First-principles data

Compound & Symmetry & System & Theory & Result & lab value \\
\hline
Sr7PbBi2O2 & I4/mmm, #139 & - & r2SCAN+rVV10 & density 5.96 g/cm³; cohesive energy 4.01 eV/atom & - \\
BaCuO2 & Cmcm, #63 & - & r2SCAN & energy of formation -1.84 eV/atom & - \\
Ba3LaO4 & C2/m, #12 & - & r2SCAN & elongation of the equilibrium shape 1.02; flatness of the equilibrium shape 1.09; share of the equilibrium shape on its main form of face 27 %; mean surface energy of the equilibrium shape 0.432 J/m²; formation energy of a 5 nm particle -2.788 eV per atom; sphericity of the equilibrium shape 0.90 & - \\
Cu2CdSiSe3S & Cm, #8 & - & r2SCAN & volume 21.5 Å³/atom & - \\
GeTe7Se8O32 & P1, #1 & - & r2SCANh & calculated band gap with spin-orbit coupling 3.99 eV; density 4.69 g/cm³; energy above competing phases 26 meV/atom & - \\
Sc3SbTe3 & I4132 & - & r2SCAN+rVV10 & volume 28.4 Å³/atom & - \\
CaAu2Si & Pnma & - & r2SCAN & energy of formation -0.60 eV/atom & - \\
CdSc2O4 & Fd-3m, #227 & - & r2SCAN & net moment 0.00 μB/atom & - \\
CaTmIn6 & P4/mmm, #123 & - & r2SCAN & energy of formation -0.44 eV/atom & - \\
Li5BiO5 & C2/m, #12 & - & r2SCAN & density 4.64 g/cm³; energy above competing phases -1 meV/atom; cohesive energy 3.97 eV/atom & - \\
AgSb3 & R-3m & - & r2SCAN+rVV10 & calculated band gap 0.00 eV & - \\
Co2Ga2Ge (0001) & P-3m1, #164 & NSP calculation & r2SCAN & surface energy 1.64 J/m2 & - \\
BaW2O6 & C2/m, #12 & - & HSEsol & calculated band gap 2.42 eV & - \\
BaMgO2 & P3121 & - & r2SCAN+U, at the ground state's structure & estimated depth of Ce³⁺'s 5d level below the conduction band -0.28 eV & - \\
In8As7P & F-43m & interstitial Fe & r2SCAN+rVV10 & binding energy of one added Fe atom -2.85 eV; volume that one added Fe atom takes up 20.3 Å³; change of the cell's net moment with one Fe atom added 2.14 μB & - \\
PtS & P4_2/m, #84 & - & HSE06 & calculated band gap 1.27 eV & PtS (tetragonal, B17, P42/mmc): optical gap = 0.8 eV (polycrystal) \\
MgInGaO4 (10-14) & R3m, #160 & - & r2SCAN & surface energy 1.49 J/m2 & - \\
Gd8GaAl7O24 & P-1 & - & r2SCAN & bulk modulus 203 GPa & - \\
MgSi & P21/m & interstitial F & LDA & binding energy of one added F atom 4.08 eV; volume that one added F atom takes up 9.3 Å³; change of the cell's net moment with one F atom added 0.00 μB & - \\
Cu2HgIn2S5 & Cm, #8 & - & r2SCANh & calculated band gap 0.62 eV & - \\
Co3Ni9P4 & P1, #1 & - & r2SCAN & density 8.01 g/cm³; energy above competing phases 31 meV/atom; cohesive energy 4.74 eV/atom; states at Fermi level 0.51 per eV per atom & - \\
α-quartz SiO2 & P3_221, #154 & - & r2SCAN+U & density 2.63 g/cm³; energy above competing phases -390 meV/atom & density = 2.65 g/cm³ (β-quartz (low-temperature, trigonal), 298 K) \\
Ba3Ga2O6 & I4/mmm, #139 & - & HSE06 & calculated least direct gap 2.99 eV; calculated band gap with spin-orbit coupling 2.46 eV; density 6.36 g/cm³; energy above competing phases 95 meV/atom & - \\
MgNiGa4 & Cmcm, #63 & - & r2SCAN & density 6.24 g/cm³; energy above competing phases 41 meV/atom; cohesive energy 3.17 eV/atom; states at Fermi level 0.30 per eV per atom & - \\